Calculated properties

| formula | system | functional | remark | result |
|---|---|---|---|---|
| gaseous ZnMeCl | name: chloro(methyl)zinc | PBE0-D3(BJ)//ωB97X-D3(BJ) | - | vertical ionization potential 10.78 eV |
| gaseous SnH3Ph | name: trihydrido(phenyl)tin | r²SCAN-D4//ωB97X-D3(BJ) | not checked against measurements | vertical ionization potential 8.95 eV; AIE 8.64 eV |
| gaseous Ni(CO)2(NH3) | name: amminedicarbonylnickel | B2GP-PLYP-D3(BJ)//ωB97X-D3(BJ) | not checked against measurements; the double hybrid and the other functionals disagree | vertical ionization potential 8.68 eV; AIE 8.25 eV |
| gaseous RhCp(NMe3) | name: (cyclopentadienyl)(trimethylamine)rhodium | B2GP-PLYP-D3(BJ)//ωB97X-D3(BJ) | not checked against measurements | vertical ionization potential 5.68 eV; AIE 5.35 eV |
| gaseous CuF(dmap) | name: (1-dimethylamino-2-propoxo)fluorocopper | r²SCAN-D4//ωB97X-D3(BJ) | not checked against measurements | vertical ionization potential 8.22 eV; EA_adiab 1.63 eV |
| gaseous Zn(acac) | name: (acetylacetonato)zinc | ωB97M-V//ωB97X-D3(BJ) | not checked against measurements | vertical ionization potential 7.38 eV; AIE 6.77 eV; electron affinity (vertical) 0.78 eV; EA_adiab 1.38 eV; negative-ion vertical detachment energy 2.40 eV |
| gaseous Ru(allyl)I(CO)3 | name: (allyl)tricarbonyliodoruthenium | B2GP-PLYP-D3(BJ)//ωB97X-D3(BJ) | not checked against measurements | vertical ionization potential 8.25 eV; AIE 7.96 eV; AEA (anion rearranges) 1.28 eV |
| gaseous HfCl2Br2 | name: dibromodichlorohafnium | r²SCAN-D4//ωB97X-D3(BJ) | not checked against measurements | vertical ionization potential 10.50 eV; AIE 10.40 eV; electron affinity (vertical) 0.65 eV; EA_adiab 1.20 eV; negative-ion vertical detachment energy 2.25 eV |
| gaseous GaMeBr2 | name: dibromo(methyl)gallium | ωB97M-V//ωB97X-D3(BJ) | - | vertical ionization potential 10.38 eV |
| gaseous MoO2F2 | name: difluorodioxomolybdenum | ωB97M-V//ωB97X-D3(BJ) | not checked against measurements | vertical ionization potential 12.47 eV; AIE 12.10 eV; electron affinity (vertical) 1.20 eV; EA_adiab 2.19 eV; negative-ion vertical detachment energy 2.98 eV |
| gaseous SiF3(NiPr2) | name: (diisopropylamino)trifluorosilane | ωB97M-V//ωB97X-D3(BJ) | not checked against measurements | vertical ionization potential 9.00 eV; AIE 8.50 eV |
| gaseous GaClI2 | name: chlorodiiodogallium | r²SCAN-D4//ωB97X-D3(BJ) | this method's mean absolute error is over its lab check's limit | vertical ionization potential 9.42 eV |
| gaseous Ti(OiPr) | name: isopropoxotitanium | r²SCAN-D4//ωB97X-D3(BJ) | not checked against measurements; a ground state's spin is unsure | vertical ionization potential 6.14 eV; AIE 5.89 eV; electron affinity (vertical) 0.54 eV; EA_adiab 0.57 eV |
| gaseous MeNHNH2 | name: methylhydrazine | ωB97M-V//ωB97X-D3(BJ) | - | vertical ionization potential 9.38 eV; AIE 7.48 eV |
| gaseous RuHCl2 | name: dichlorohydridoruthenium | PBE0-D3(BJ)//ωB97X-D3(BJ) | not checked against measurements | vertical ionization potential 9.88 eV; AIE 9.65 eV; electron affinity (vertical) 2.28 eV; EA_adiab 2.43 eV; negative-ion vertical detachment energy 2.60 eV |
| gaseous Ir(allyl) | name: (allyl)iridium | ωB97M-V//ωB97X-D3(BJ) | not checked against measurements | vertical ionization potential 6.92 eV; AIE 6.85 eV; electron affinity (vertical) 0.60 eV; EA_adiab 0.65 eV; negative-ion vertical detachment energy 0.63 eV |
| gaseous MoO2Cl2 | name: dichlorodioxomolybdenum | ωB97M-V//ωB97X-D3(BJ) | not checked against measurements | vertical ionization potential 12.05 eV; AIE 11.66 eV; electron affinity (vertical) 2.10 eV; EA_adiab 2.79 eV; negative-ion vertical detachment energy 3.31 eV |
| gaseous Hf(NH2)2(NMe2)2 | name: diamidobis(dimethylamido)hafnium | ωB97M-V//ωB97X-D3(BJ) | not checked against measurements | vertical ionization potential 7.83 eV; AIE 7.09 eV |
| gaseous Rh(PH3) | name: (phosphine)rhodium | B2GP-PLYP-D3(BJ)//ωB97X-D3(BJ) | not checked against measurements | vertical ionization potential 7.15 eV; AIE 6.97 eV; electron affinity (vertical) 0.26 eV |
| gaseous SiMe(NC4H8) | name: methyl(pyrrolidino)silicon | B2GP-PLYP-D3(BJ)//ωB97X-D3(BJ) | not checked against measurements | vertical ionization potential 7.75 eV; AIE 7.31 eV |
| gaseous Mo(MeCp)(NO) | name: (methylcyclopentadienyl)(nitrosyl)molybdenum | PBE0-D3(BJ)//ωB97X-D3(BJ) | not checked against measurements; a ground state's spin is unsure | vertical ionization potential 6.47 eV; AIE 6.25 eV; electron affinity (vertical) 1.02 eV; EA_adiab 1.22 eV |
| gaseous BH(OMe) | name: hydrido(methoxo)boron | CCSD(T)//ωB97X-D3(BJ) | not checked against measurements | vertical ionization potential 7.89 eV; AIE 6.33 eV; EA_adiab 0.15 eV; negative-ion vertical detachment energy 0.40 eV |
| gaseous InMe2 | name: dimethylindium | CCSD(T)//ωB97X-D3(BJ) | not checked against measurements | vertical ionization potential 6.79 eV; AIE 5.85 eV; electron affinity (vertical) 0.89 eV; EA_adiab 1.32 eV; negative-ion vertical detachment energy 1.54 eV |
| gaseous RuBr2(CO) | name: dibromo(carbonyl)ruthenium | PBE0-D3(BJ)//ωB97X-D3(BJ) | not checked against measurements | vertical ionization potential 9.06 eV; electron affinity (vertical) 2.96 eV; EA_adiab 3.11 eV; negative-ion vertical detachment energy 3.20 eV |